DFT results

With r2SCAN, we obtain for Nb7B4C4 in Immm (remark: without LO-TO splitting) a maximum zone-center phonon frequency (no LO-TO splitting) of 743 cm^-1.

With r2SCAN+U, we obtain for the magnesium nickel iridium oxide MgNi2IrO6 in R3 a 298 K rms displacement ⟨u_c²⟩^(1/2) of magnesium atoms of 0.074 Å, a Mg RMS displacement ⊥ c at 298 K of 0.070 Å, a 298 K rms displacement ⟨u_c²⟩^(1/2) of nickel atoms of 0.066 Å, a Ni RMS displacement ⊥ c at 298 K of 0.062 Å, a 298 K rms displacement ⟨u_c²⟩^(1/2) of iridium atoms of 0.052 Å and an Ir RMS displacement ⊥ c at 298 K of 0.050 Å.

Calculations on In2Ga3P3S3 in Pmm2 with r2SCAN yield a centre of the most intense infrared absorption band of 319 cm^-1, an integrated IR intensity (strongest peak) of 676 km/mol, a total IR intensity of 3613 km/mol and a highest LO frequency of the IR-active modes of 395 cm^-1.

With r2SCAN+SOC, we obtain for electrons in chalcopyrite MgSiP2 in I-42d a maximum S²σ/τ at 300 K of 5.9 ×10¹⁰ W/(m K² s), a maximum S²σ/τ at 600 K of 21 ×10¹⁰ W/(m K² s) and a maximum S²σ/τ at 900 K of 40 ×10¹⁰ W/(m K² s).

Calculations on SnB2O3F2 in P31m with r2SCAN+rVV10 yield a one-dimensional rms displacement of Sn atoms at 298 K of 0.084 Å, a one-dimensional rms displacement of B atoms at 298 K of 0.071 Å, a one-dimensional rms displacement of O atoms at 298 K of 0.078 Å and a one-dimensional rms displacement of F atoms at 298 K of 0.089 Å.

With r2SCAN, we obtain for RbBO2 in R-3c a static relative permittivity of 5.7.

With HSE06, we obtain for Ba(NO3)Cl in Pnma an optical permittivity ε_opt of 2.86, a refractive index n of 1.69, a double refraction of 0.141, a sub-bandgap reflectance of 0.066 and a clamped-ion polarisability of 9.05 Å³ per formula unit.

Calculations on MgHfWO6 in P42nm with r2SCAN yield a 298 K rms displacement ⟨u_c²⟩^(1/2) of magnesium atoms of 0.065 Å, a Mg RMS displacement ⊥ c at 298 K of 0.079 Å, a 298 K rms displacement ⟨u_c²⟩^(1/2) of hafnium atoms of 0.060 Å, a Hf RMS displacement ⊥ c at 298 K of 0.074 Å, a 298 K rms displacement ⟨u_c²⟩^(1/2) of tungsten atoms of 0.054 Å and a W RMS displacement ⊥ c at 298 K of 0.061 Å.